Computed values

HSE06 with spin–orbit coupling run on ordered Mg0.5Hg0.5SiAs2 in I-4, No. 82, conduction electrons finished: Seebeck coefficient α for a doping density of 1e+18/cm³ at 600 K = -373 μV/K, Seebeck coefficient α for a doping density of 1e+19/cm³ at 600 K = -210 μV/K, Seebeck coefficient α for a doping density of 1e+20/cm³ at 600 K = -107 μV/K
r2SCAN run on Y4Rh9Ge5 in R-3m, No. 166 finished: superconducting Tc (mu* = 0.10) = 1.5 K, superconducting Tc (mu* = 0.16) = 0.44 K